Calculated properties

Crystal  Space group  Case  Theory  WF [eV]
(100)-oriented Ta<sub>8</sub>Ag surface  I4/mmm  9.6 Å thick  r²SCAN+SOC  3.89